We ran PBEsol on YScCTe (112̄0) (space group P6₃mc, hexagonal) (3.7 Å slab) and found that its calculated minimum direct energy gap is 1.505 eV.

When the V(In)⁰ defect in Cr₆InSi (space group Pm3̄, cubic) (32-atom cell, chemical potentials of the pure elements) is calculated with PET-OMat-S (machine-learned potential), the formation energy is 1.46 eV.

When CuZnBi (space group F-43m) is calculated with HISS, the calculated band gap is 0.00 eV.

We ran r2SCAN on the Cu(P)⁰ defect (site 1 of 3) in Sr₂AgCu₃P₄ (space group P4̄m2, tetragonal) (supercell of 30 atoms) and found that its mean radial shift ⟨Δr⟩ of the defect's first neighbours (negative if inward) is 0.122 Å and its maximum displacement of a host atom from its unrelaxed position is 0.352 Å.